First-principles data

Crystal, Case, Method, Remark, Result
Si–C bond-breaking reaction of Si(CH₂SiH₃)₂(OH)-CH₂SiH₃ (a cluster modeling SiC or SiCO) with F⁻ in water, "1 M etchant, 3 more waters treated explicitly, direct channel with no intermediate adduct, distinct from the lowest-lying path found", LC-ωPBE-D3(BJ)/SMD//B3LYP-D4, this method missed its lab check, maximum Gibbs energy rise from the reactants or any minimum to a later transition state at 25 °C 166.9 kJ mol⁻¹
aluminum at the coincidence-lattice interface of molybdenum (110) with the tantalum-terminated (0001) face of WC-type TaN, "Γ = 1/1.05 atoms/nm², 15:14 interface supercell, twisted by 0.4°, TaN lattice strained 1.4% and -0.7%", r²SCAN, "not checked against measurements; an idealized interface, with no sites tried inside the TaN", "ΔE_seg for the most stable segregation site, bulk Mo substitutional reference (negative = attractive) -0.18 eV"
Cu_6/1T-SnS₂ (monolayer), no reaction with the surface, HSE06+D3(BJ)//r²SCAN+rVV10, "the same calculation in r2SCAN+rVV10 missed its lab check; a larger cell may hold a lower, longer shape; rests on an intact structure that is metastable against reacting with the surface; the flat form isn't level", energy of the heaped or upright form less the flat-lying form -0.65 eV
"a-InGaZnO₄ (low density, 5.53 g/cc)", "O atom (bonded to 2 In, 1 Ga and 1 Zn; to 2 In and 1 Ga without the defect; 3.41 Å from the defect) at interstitial H (charge -1; as a hydroxyl; nearest metals Ga at 2.4 Å, In at 2.8 Å, In at 2.8 Å, Ga at 2.9 Å and Zn at 2.9 Å)", r²SCAN, "such values missed their lab check; a learned potential made the glass; it may ionize in a larger cell; metals trap two of the electrons, and in HSE06 such forms are almost never as stable as charge +1; includes a lasting rearrangement of the glass", nuclear quadrupole coupling constant C_Q of ¹⁷O 4.05 MHz; η (EFG) 0.41
dissociation step *CCCCC → *CCC + *C2 on the (211) facet of Rh, -, r²SCAN+rVV10//rev-vdW-DF2, not checked against measurements; the slab's lower magnetic state isn't used, "energy change of the surface reaction, each species adsorbed on its own -0.80 eV"
layered hexagonal (held flat) Al0.67Sc0.33N with Ga on 8.33% of the cation sites, "clamped to the wurtzite phase's (0001) plane at -2% biaxial strain, one quasi-random Al28Sc16Ga4N48 cell", GGA-PBEsol, not checked against measurements, energy referenced to the wurtzite film 349.2 meV per formula unit
SiMe3(NMe2) adsorbed on bare Cu(111), "coverage 1.14 per nm², intact", r²SCAN+rVV10, -, net atoms-in-molecules (Bader) charge on the adsorbate 0.00 e; change in surface work function due to the adsorbate -1.37 eV
the second transition state in the aqueous cleavage of the Zr-O bond of ZrF3-OZr(OH)3 (a cluster model of ZrO2) by HF, "3 further explicit waters, etchant at 1 mol/L, a path on which the metal first binds the new group; at this point: Zr-O breaks", B3LYP-D4/C-PCM, -, interatomic distance r(Zr-O) for the bond to the departing group 3.216 Å; magnitude of the imaginary vibrational frequency 102 cm-1
gas-phase NH₃ activation by RhCl(CO)₂ through oxidative addition to yield RhH(NH₂)Cl(CO)₂, -, PBE0-D3(BJ)//ωB97X-D3(BJ), the same calculation in ωB97M-V missed its lab check on transition metals' reaction enthalpies, enthalpy of reaction at 298 K 32.3 kJ mol⁻¹
O diffusion into the Al-terminated θ-CuAl₂(001) surface, "5.5 O/nm² (4/cell), weakest-bound adatom, surface → subsurface (≤ 2.15 Å deep), most stable site of each, rest on the surface", BEEF-vdW on rescaled rev-vdW-DF2 geometries, not checked against measurements, "Ea (overall, without ZPE) 1.79 eV"
the gas-phase reaction Sn(NEtMe)4 → Sn(NHMe)(NEtMe)3 + C2H4, -, r²SCAN-D4//PBE0-D3(BJ), not checked against measurements, reaction enthalpy at 298 K 85.3 kJ mol⁻¹
aqueous cleavage of the Ge-O bond of Ge(OH)3-OSiH3 (a cluster model of SiGe's oxide) by H2O2 (keeping its O-O bond), "3 extra explicit H2O, [etchant] = 1 M, associative pathway", B3LYP-D4/C-PCM, this method missed its lab check, free energy difference at 25 °C between the two points that fix the ωB97M-V barrier (upper minus lower) 64.1 kJ mol⁻¹